Al$_2$Ga$_4$InN$_7$ (Cm), neutral nitrogen vacancy (VN) (site 3 of 7), 42-atom host supercell, chemical potentials taken from the elemental phases; r²SCAN; defect formation enthalpy ΔH$_f$: 3.54 eV
AgH$_2$SO$_5$ (P$\bar{1}$), neutral silver vacancy (VAg) (site 2 of 2), 36-atom host supercell, chemical potentials taken from the elemental phases; SCAN+rVV10 (remark: doubtful: it includes the strain energy of another functional's geometry); defect formation enthalpy ΔH$_f$: 1.93 eV
V$_3$Nb$_2$TiN$_6$ (P1), neutral vanadium on the niobium site (site 1 of 2), 36-atom host supercell, chemical potentials taken from the elemental phases; GGA-PBEsol; defect formation enthalpy ΔH$_f$: 0.10 eV
GaB2P3 (P3m1), neutral P vacancy (site 6 of 6), 48-atom cell, from the pure elements; r²SCAN; defect formation enthalpy ΔH$_f$: 4.65 eV
LaSrO (P$\bar{1}$), neutral strontium vacancy (VSr) (12-fold site), 36-atom host supercell, chemical potentials taken from the elemental phases; GGA-PBEsol; defect formation enthalpy ΔH$_f$: 1.04 eV
AuFr$_4$Cl$_3$ (Cmmm), neutral francium vacancy (VFr) (next to 1 Au and 5 Cl), 32-atom host supercell, chemical potentials taken from the elemental phases; r²SCAN+D4; defect formation enthalpy ΔH$_f$: 4.42 eV
Ni$_4$YbP$_2$ (P4$_2$/mnm), neutral nickel vacancy (VNi), 28-atom host supercell, chemical potentials taken from the elemental phases; HSE (remark: doubtful: it includes the strain energy of another functional's geometry); defect formation enthalpy ΔH$_f$: 1.36 eV
Al$_3$Pt$_4$Sr$_2$Si (C222), neutral platinum vacancy (VPt) (site 3 of 3), 30-atom host supercell, chemical potentials taken from the elemental phases; r²SCAN (remark: doubtful: it includes the strain energy of another functional's geometry); defect formation enthalpy ΔH$_f$: 3.30 eV
GaFeRbF$_6$ (P312), neutral interstitial oxygen ($\mathrm{O_{i}}$), 27-atom host supercell, chemical potentials taken from the elemental phases; HSE (remark: doubtful: it includes the strain energy of another functional's geometry); defect formation enthalpy ΔH$_f$: 0.40 eV
MoTi$_3$Si$_4$ (Cmc2$_1$), neutral molybdenum vacancy (VMo), 32-atom host supercell, chemical potentials taken from the elemental phases; vdW-DF-C09 (remark: doubtful: it includes the strain energy of another functional's geometry); defect formation enthalpy ΔH$_f$: 1.71 eV
PtMgAs (F$\bar{4}$3m), neutral magnesium on the platinum site (MgPt), 48-atom host supercell, chemical potentials taken from the elemental phases; PBEsol+SOC (remark: doubtful: it includes the strain energy of another functional's geometry); defect formation enthalpy ΔH$_f$: 1.10 eV
MoTaSe$_4$, neutral selenium vacancy (VSe) (next to 1 Mo and 2 Ta) in a sheet, 36-atom host supercell, chemical potentials taken from the elemental phases; HSE (remark: doubtful: it includes the strain energy of another functional's geometry); defect formation enthalpy ΔH$_f$: 2.45 eV
CuAgLaGe$_2$ (I$\bar{4}$m2), neutral native lanthanum interstitial ($\mathrm{La_{i}}$), 25-atom host supercell, chemical potentials taken from the elemental phases; r²SCAN; defect formation enthalpy ΔH$_f$: 3.97 eV
Ba8Bi5Se (I-4), neutral He interstitial, 28-atom cell, from the pure elements; MACE-MPA-0 (machine-learned potential); defect formation enthalpy ΔH$_f$: 0.33 eV
ordered ZrSe$_{1.5}$Te$_{0.5}$ (C2/m), neutral selenium vacancy (VSe) (site 3 of 3), 36-atom host supercell, chemical potentials taken from the elemental phases; r²SCAN+D3(BJ); defect formation enthalpy ΔH$_f$: 3.33 eV
Ti$_5$NbC$_6$ (P$\bar{3}$m1), neutral interstitial oxygen ($\mathrm{O_{i}}$), 48-atom host supercell, chemical potentials taken from the elemental phases; GGA-PBEsol; defect formation enthalpy ΔH$_f$: 2.11 eV
PtSnS$_3$Se (C2/m), neutral sulfur on the selenium site (SSe), 48-atom host supercell, chemical potentials taken from the elemental phases; r²SCAN+SOC (remark: doubtful: it includes the strain energy of another functional's geometry); defect formation enthalpy ΔH$_f$: -0.04 eV
glaserite-type Rb$_{1.5}$Na$_{0.5}$RuO$_4$, neutral native rubidium interstitial ($\mathrm{Rb_{i}}$), 28-atom host supercell, chemical potentials taken from the elemental phases; r²SCAN+rVV10; defect formation enthalpy ΔH$_f$: 2.14 eV
ZnFe$_4$Ti (F$\bar{4}$3m), neutral iron vacancy (VFe), 24-atom host supercell, chemical potentials taken from the elemental phases; r²SCAN (remark: doubtful); defect formation enthalpy ΔH$_f$: 1.36 eV
Pt7Cu4 (P-1), neutral Cu-on-Pt antisite (site 2 of 4), 33-atom cell, Cu-rich; r²SCAN; defect formation enthalpy ΔH$_f$: -0.36 eV
ScY$_3$La$_{12}$ (P4/mmm), neutral native lanthanum interstitial ($\mathrm{La_{i}}$), 32-atom host supercell, chemical potentials taken from the elemental phases; r²SCAN; defect formation enthalpy ΔH$_f$: 1.22 eV
Mg3ZrPt2 (Pmc21), neutral Mg vacancy (next to 8 Mg, 5 Pt and 2 Zr), 24-atom cell, from the pure elements; GGA-PBEsol; defect formation enthalpy ΔH$_f$: 2.09 eV
Pd$_6$TiSc (P4/mmm), neutral palladium on the titanium site (PdTi), 32-atom host supercell, chemical potentials taken from the elemental phases; GGA-PBEsol (remark: doubtful); defect formation enthalpy ΔH$_f$: 3.13 eV
Zn$_5$MgO$_6$ (C2/m), neutral magnesium on the zinc site (MgZn) (site 1 of 3), 36-atom host supercell, chemical potentials taken from the elemental phases; TM (remark: doubtful: it includes the strain energy of another functional's geometry); defect formation enthalpy ΔH$_f$: -2.92 eV
AgPt$_2$Mo (P4/mmm), neutral silver vacancy (VAg), 32-atom host supercell, chemical potentials taken from the elemental phases; GGA-PBEsol; defect formation enthalpy ΔH$_f$: 1.28 eV
CrCuS$_2$ (R3m), neutral native chromium interstitial ($\mathrm{Cr_{i}}$), 28-atom host supercell, chemical potentials taken from the elemental phases; PET-OMat-S (machine-learned potential); defect formation enthalpy ΔH$_f$: 1.51 eV
Pd$_5$Pt$_4$Ge$_4$ (P$\bar{1}$), neutral platinum vacancy (VPt), 26-atom host supercell, chemical potentials taken from the elemental phases; GGA-PBEsol; defect formation enthalpy ΔH$_f$: 0.79 eV
ordered In$_{0.5}$Ga$_{0.5}$BAs$_2$ (P1), neutral gallium vacancy (VGa), 32-atom host supercell, chemical potentials taken from the elemental phases; SevenNet-l3i5 (machine-learned potential); defect formation enthalpy ΔH$_f$: 0.73 eV
ZrFe$_2$O$_5$ (Cmcm), neutral native oxygen interstitial ($\mathrm{O_{i}}$), 48-atom host supercell, chemical potentials taken from the elemental phases; GGA-PBEsol; defect formation enthalpy ΔH$_f$: 0.59 eV
Mo$_3$TiS$_7$Se (Pm), neutral molybdenum vacancy (VMo) (next to 4 S and 2 Se), 24-atom host supercell, chemical potentials taken from the elemental phases; DFT-LDA (remark: doubtful: it includes the strain energy of another functional's geometry); defect formation enthalpy ΔH$_f$: 5.90 eV
VLaO$_4$ (I4$_1$/a), neutral native oxygen interstitial ($\mathrm{O_{i}}$), 48-atom host supercell, chemical potentials taken from the elemental phases; r²SCAN+D3(BJ); defect formation enthalpy ΔH$_f$: 1.39 eV
Au$_5$Sb$_3$ (Pmm2), neutral gold on the antimony site (AuSb) (site 3 of 3), Au-rich environment, 32 atoms per supercell; GGA-PBEsol; defect formation enthalpy ΔH$_f$: 0.50 eV